Simulation summary

Calculations on CBrN (I4mm) with optB88-vdW (remark: doubtful) yield a hole mass (harmonic mean over directions) of 1.510 m_e.